Calculated properties

Within vdW-DF3-opt2, ordered Zr2As0.5P0.5 (Imma, No. 74) (remark: doubtful: it includes the strain energy of another functional's geometry) is found to have an excess enthalpy over a mechanical mixture of P4/nmm Zr2As and P4/nmm Zr2P of 5.803 meV/atom.